Calculated properties

- zinc-blende ZnS, substitutional La on the Zn site: r2SCAN (remark: this charge state isn't settled) shortest La–S separation, defect charge 0 2.72 Å, off-centre displacement of the La atom at charge 0 0.14 Å